CdHgC4N4Se2S2 (C2) was studied in r2SCAN+D3(BJ)-ATM (remark: doubtful: it includes the strain energy of another functional's geometry), where its formation energy equals 0.16 eV/atom.
Within BLYP, HfZn3 (P6_3/mmc) (remark: doubtful: it includes the strain energy of another functional's geometry) is found to have a formation energy of -0.21 eV/atom.
Within mBEEF, LuAsO4 (lutetium arsenate) (I4_1/a) is found to have a formation energy of -2.59 eV/atom.
Within DFT-PBEsol, EuIn2O4I (P4/mmm) is found to have a formation energy of -1.69 eV/atom.
Within hybrid DFT (HSE06), InGaV2As4 (Amm2) is found to have a formation energy of -0.35 eV/atom.
SiC2As4 (Pn-3m) was studied in PET-MAD-S 1.6 (machine-learned potential), where its formation energy equals 1.64 eV/atom.
Sr3LaFe4C4 (I4mm) was studied in MACE-MPA-0 (machine-learned potential), where its formation energy equals -0.10 eV/atom.
CsNa2As (R3m) was studied in DFT-PBEsol, where its formation energy equals -0.34 eV/atom.